DFT results

At the ωB97M-V//ωB97X-D3(BJ) level, the gas-phase dissociative ionization e⁻ + SiHMeCl2 → SiHCl2 + CH3⁺ + 2 e⁻ (remark: not checked against measurements) shows a 0 K thermochemical limit for the reaction of 13.75 eV. According to ωB97M-V//ωB97X-D3(BJ), the gas-phase ion-pair dissociation e⁻ + BaI2 → BaI⁺ + I⁻ + e⁻ (remark: not checked against measurements) has a 0 K thermochemical limit for the reaction of 5.84 eV. According to CCSD(T)//ωB97X-D3(BJ), dissociative electron ionisation of an isolated SnI molecule (products: Sn, I⁺, 2 e⁻) (remark: not checked against measurements; an atom's spin-orbit lowering may be too small) has a 0 K thermochemical limit for the reaction of 12.92 eV. At the r2SCAN-D4//ωB97X-D3(BJ) level, the gas-phase dissociative electron attachment e⁻ + Si(NMe2)(OEt) → Si(NMe2)⁻ + OEt (remark: not checked against measurements; a ground state's spin is unsure; a structure keeps a stray imaginary mode) shows a 0 K thermochemical limit for the reaction of 3.99 eV.